Computed values

At the SevenNet-0 (machine-learned potential) level, Ba4ZrSnTi2O12 (Pmm2, No. 25) shows a ΔHf of -3.0 eV/atom.
According to MACE-MPA-0 (machine-learned potential), the (0001) surface of hcp La (P63/mmc) (14.9 Å film) has a surface formation energy of 0.6 J/m².
At the r2SCAN meta-GGA level, a neutral copper self-interstitial in CuAlCl4 (P-42c, No. 112) (24-atom host supercell) shows a total magnetic moment per cell of 1 μB and a largest on-site spin moment of 0.170 μB.
According to rev-vdW-DF2, a neutral Ti vacancy (next to 2 C and 4 N) in Ti3CN2 (P21/m) (24-atom cell, from the pure elements) (remark: doubtful: it includes the strain energy of another functional's geometry) has a formation energy of 5.0 eV.